Calculated properties

When a polycrystalline fcc Au interconnect line with a 2 nm nonconducting liner (trench twice as deep as wide, 295 K, diffuse walls, grains as long as the conductor is wide) is calculated with r²SCAN + a Boltzmann-Landauer line model (remark: not checked against measurements; some of the line model's inputs missed their lab checks; the functionals differ widely on the bulk resistivity; the grain boundaries' resistance may not be converged; the grain boundaries' resistance may depend on the cell), the interconnect line resistance per unit length, trench width 10 nm is 1460 Ω/μm, the interconnect line resistance per unit length, trench width 15 nm is 329 Ω/μm, the interconnect line resistance per unit length, trench width 20 nm is 130 Ω/μm and the interconnect line resistance per unit length, trench width 50 nm is 10.1 Ω/μm.